Compound, Symmetry, Case, Functional, Remark, Pairing energy (isolated defects minus complex) for N_O^+5 + V_O^+2 ⇌ (N_O-V_O)^+7 [eV]
monoclinic hafnium oxide, No. 14, V_O-N_O complex, HSE06, the host may rearrange around N_O–v_O(+7); N_O–v_O(+7) may not be converged; N_O(+5) may not be converged, -1.21